First-principles data

[r2SCAN on HSE06 geometries] θ-Al₂O₃ (space group #12), missing Al atom next to a N substitutional on O, charge 0, spin 1, on the Al site with 4 O at a mean 1.77 Å and the O site with 3 Al at a mean 1.83 Å, about Cs symmetry, nucleus: O with 1 N at 1.27 Å and 2 Al at 1.94 to 1.95 Å, 1.27 Å from the atom with the most spin (remark: in a test radical the isotropic part was over 25% off the all-electron value): ¹⁷O isotropic hyperfine coupling constant = -38.9 MHz, electron–nuclear dipolar coupling constant T for ¹⁷O (A∥ = A_iso + 2T) = 16.0 MHz
[r2SCAN on HSE06 geometries] monoclinic HfO₂ (space group #14), Tc substitutional on Hf, charge +2, spin 1/2, about C1 symmetry, nucleus: O with 1 Tc at 1.98 Å and 2 Hf at 2.10 to 2.12 Å, 1.98 Å from the atom with the most spin (remark: in a test radical the isotropic part was over 25% off the all-electron value): ¹⁷O isotropic hyperfine coupling constant = -1.70 MHz, electron–nuclear dipolar coupling constant T for ¹⁷O (A∥ = A_iso + 2T) = -4.47 MHz
[DD-PBE0 on HSE06 geometries] monoclinic ZrO₂, Ti substitutional on Zr next to a Ge substitutional on Zr, charge +1, spin 1/2, about C1 symmetry, nucleus: O with 1 Ti at 1.91 Å and 2 Zr at 2.11 to 2.14 Å, 2.57 Å from the atom with the most spin (remark: a lower, rearranged state exists): ¹⁷O isotropic hyperfine coupling constant = -4.20 MHz, electron–nuclear dipolar coupling constant T for ¹⁷O (A∥ = A_iso + 2T) = -3.37 MHz, e²qQ/h for ¹⁷O = -1.59 MHz, integrated spin magnetization in the atom's Voronoi volume = 0.017 electrons